First-principles data

trigonal Zr2TiNb3N6 (P3m1) by HISS => average DOS within approximately ±0.4 eV of the Fermi level 0.260 states/eV per atom
monoclinic La2Ni3Ga2 (P2_1/m), aluminum dopant on a gallium site (AlGa), 1 out of 8 by DFT-LDA => average DOS within approximately ±0.4 eV of the Fermi level 0.679 states/eV per atom